clean W(110), one impact of a neutral 15 eV Ar atom, incident along the normal, aimed at a point 0.1 Å from the middle of the widest gap between the top atoms, on a line that passes 1.57 Å from W at the top and 1.73 Å from W at the top, slab at 0 K | r2SCAN molecular dynamics (remark: not checked against measurements; one trajectory, not a mean) | reflected Ar kinetic energy 6.77 eV | energy ratio E_1/E_0 of the scattered Ar projectile 45.1 % | angle between the outgoing direction of the reflected Ar and the surface normal 3 deg | angular deflection of the scattered argon from its initial direction 177 deg
chlorine-terminated silicon (100) in the 2×1 reconstruction (one Cl at each end of every dimer), one impact of a neutral 50 eV Ar atom, incident at 75° from the normal, on a line that passes 1.52 Å from Cl 1.9 Å above the top and 0.90 Å from Cl 1.9 Å above the top, slab at 0 K | r2SCAN molecular dynamics (remark: not checked against measurements; one trajectory, not a mean) | reflected Ar kinetic energy 41.29 eV | energy ratio E_1/E_0 of the scattered Ar projectile 82.6 % | angle between the outgoing direction of the reflected Ar and the surface normal 68 deg | angular deflection of the scattered argon from its initial direction 37 deg